Computed values

With r2SCAN, we obtain for TiW2NbC4 (space group Pmm2) a theoretical density of 11.00 g/cm^3, a mean nearest-neighbour distance of 2.172 Å, a cell parameter a of 3.097 Å, a lattice parameter b of 4.369 Å, a lattice constant c of 6.206 Å and an average of the 6 shortest interatomic distances from the W site of 2.185 Å.
Calculations on Cs2HgSnTe4 (space group I-42m) with PBEsol yield a theoretical density of 5.973 g/cm^3, a mean nearest-neighbour distance of 3.037 Å, a cell parameter a of 9.016 Å, a lattice constant c of 7.493 Å and an average of the 10 shortest interatomic distances from the Cs site of 3.827 Å.
With r2SCAN, we obtain for BeZn2S2Se (space group P3m1) a theoretical density of 4.147 g/cm^3, a mean nearest-neighbour distance of 2.242 Å, a cell parameter a of 3.759 Å, a lattice constant c of 9.257 Å and an average of the 4 shortest interatomic distances from the Be site of 2.214 Å.
With HSE06, we obtain for Na2CdI4 (space group I-42m) a theoretical density of 3.234 g/cm^3, a mean nearest-neighbour distance of 2.892 Å, a cell parameter a of 7.485 Å and an average of the 4 shortest interatomic distances from the Na site of 3.096 Å.
Calculations on NbWPt2 (space group Pmmm) with r2SCAN yield a theoretical density of 17.63 g/cm^3, a mean nearest-neighbour distance of 2.738 Å, a cell parameter a of 2.760 Å, a lattice parameter b of 4.115 Å, a lattice constant c of 5.529 Å and an average of the 12 shortest interatomic distances from the Pt site of 2.812 Å.
With r2SCAN, we obtain for Mg2BeZn3Te6 (space group P3m1) a theoretical density of 4.821 g/cm^3, a mean nearest-neighbour distance of 2.622 Å, a cell parameter a of 4.341 Å, a lattice constant c of 21.52 Å and an average of the 4 shortest interatomic distances from the Zn site of 2.653 Å.
With r2SCAN, we obtain for Sr2PtPd (space group Fm-3m) a theoretical density of 7.939 g/cm^3, a mean nearest-neighbour distance of 3.187 Å, a cell parameter a of 7.361 Å and an average of the 8 shortest interatomic distances from the Sr site of 3.187 Å.
Calculations on NbGaF6 (space group P312) (-0.8% biaxial strain in the (0001) plane) with PBEsol yield a theoretical density of 3.109 g/cm^3, a mean nearest-neighbour distance of 1.991 Å, a min. F–1NN distance of 1.906 Å, a longest center-to-vertex distance in the F coordination polyhedron of 1.906 Å and a (0001) out-of-plane strain of 0.787 %.
Calculations on half-Heusler HfIrAs (space group F-43m) with r2SCAN yield a theoretical density of 13.10 g/cm^3, a mean nearest-neighbour distance of 2.637 Å, a cell parameter a of 6.091 Å and an average of the 4 shortest interatomic distances from the Hf site of 2.637 Å.
Calculations on Ag2CdGeSeS3 (space group Cm) with r2SCAN yield a theoretical density of 5.028 g/cm^3, a mean nearest-neighbour distance of 2.368 Å, a cell parameter a of 8.085 Å, a lattice parameter b of 7.960 Å, a lattice constant c of 7.131 Å and a lattice parameter β (conventional cell) of 124.0 deg.
With r2SCAN, we obtain for MgHgBeS3 (space group Imm2) a theoretical density of 4.433 g/cm^3, a mean nearest-neighbour distance of 2.320 Å, a cell parameter a of 3.793 Å, a lattice parameter b of 3.821 Å, a lattice constant c of 17.06 Å and an average of the 4 shortest interatomic distances from the Be site of 2.192 Å.
Calculations on Na2ZnGeS3Te (space group Cm) with r2SCAN yield a theoretical density of 3.518 g/cm^3, a mean nearest-neighbour distance of 2.425 Å, a cell parameter a of 7.750 Å, a lattice parameter b of 7.612 Å, a lattice constant c of 6.923 Å and a lattice parameter β (conventional cell) of 109.5 deg.
Calculations on WNbGeSi3 (space group P4/mmm) with r2SCAN yield a theoretical density of 8.348 g/cm^3, a mean nearest-neighbour distance of 2.635 Å, a cell parameter a of 3.261 Å, a lattice constant c of 16.22 Å and an average of the 10 shortest interatomic distances from the Nb site of 2.709 Å.
In experiments on BaWO4 (I41/a), the density is 6.4 g/cm³ (tetragonal) and a = 5.64, c = 12.7 Å (tetragonal). With r2SCAN, we obtain for scheelite-type BaWO4 (space group I41/a) (started as C2/c) a theoretical density of 6.322 g/cm^3, a mean nearest-neighbour distance of 1.952 Å, a cell parameter a of 5.653 Å, a lattice constant c of 12.66 Å and a minimum W–neighbor distance d_min of 1.794 Å.
Calculations on TaW2MoN4 (space group Pmm2) with r2SCAN yield a theoretical density of 14.09 g/cm^3, a mean nearest-neighbour distance of 2.174 Å, a cell parameter a of 2.881 Å, a lattice parameter b of 5.739 Å, a lattice constant c of 4.992 Å and an average of the 6 shortest interatomic distances from the N site of 2.197 Å.
Calculations on W2Ta2C3 (space group C2/m) with r2SCAN yield a theoretical density of 15.48 g/cm^3, a mean nearest-neighbour distance of 2.136 Å, a cell parameter a of 10.31 Å, a lattice parameter b of 3.074 Å, a lattice constant c of 5.264 Å and a lattice parameter β (conventional cell) of 100.1 deg.
With r2SCAN, we obtain for Li2ZnCl4 (space group P-42m) a theoretical density of 2.307 g/cm^3, a mean nearest-neighbour distance of 2.305 Å, a cell parameter a of 5.521 Å, a lattice constant c of 5.219 Å and an average distance between Cl and its 3 nearest neighbours of 2.339 Å.
With r2SCAN, we obtain for Y2PtZn (space group Amm2) a theoretical density of 8.023 g/cm^3, a mean nearest-neighbour distance of 2.855 Å, a cell parameter a of 4.438 Å, a lattice parameter b of 3.830 Å, a lattice constant c of 10.68 Å and an average of the 9 shortest interatomic distances from the Zn site of 2.947 Å.
Calculations on Sr2Ca2Mg2SbAsP2 (space group Cm) with HSE06 yield a theoretical density of 3.491 g/cm^3, a mean nearest-neighbour distance of 2.831 Å, a cell parameter a of 17.37 Å, a lattice parameter b of 4.412 Å, a lattice constant c of 6.985 Å and a lattice parameter β (conventional cell) of 90.25 deg.
Calculations on AuScS2 (space group R-3m) with r2SCAN yield a theoretical density of 5.573 g/cm^3, a mean nearest-neighbour distance of 2.360 Å, a cell parameter a of 3.797 Å, a lattice constant c of 21.91 Å and an average of the 6 shortest interatomic distances from the Sc site of 2.583 Å.
Calculations on Zr2NbIr (space group Ama2) with r2SCAN yield a theoretical density of 10.35 g/cm^3, a mean nearest-neighbour distance of 2.708 Å, a cell parameter a of 5.368 Å, a lattice parameter b of 7.459 Å, a lattice constant c of 7.494 Å and an average of the 14 shortest interatomic distances from the Zr site of 3.090 Å.
Calculations on Ir5Ru (space group P4/mmm) with r2SCAN yield a theoretical density of 20.86 g/cm^3, a mean nearest-neighbour distance of 2.699 Å, a cell parameter a of 2.711 Å, a lattice constant c of 11.51 Å and an average of the 12 shortest interatomic distances from the Ru site of 2.695 Å.
Calculations on CuSn4 (space group Ccce) with r2SCAN yield a theoretical density of 7.461 g/cm^3, a mean nearest-neighbour distance of 2.775 Å, a cell parameter a of 6.314 Å, a lattice parameter b of 12.01 Å, a lattice constant c of 6.318 Å and an average distance between Cu and its 8 nearest neighbours of 2.779 Å.
With r2SCAN, we obtain for In2GaP2Bi (space group Cm) a theoretical density of 5.777 g/cm^3, a mean nearest-neighbour distance of 2.509 Å, a cell parameter a of 14.13 Å, a lattice parameter b of 4.225 Å, a lattice constant c of 6.050 Å and a lattice parameter β (conventional cell) of 114.8 deg.